Computed values

Q: What does PBEsol give for KN3 in R-3m?
A: The electron effective mass is 1.09 m0.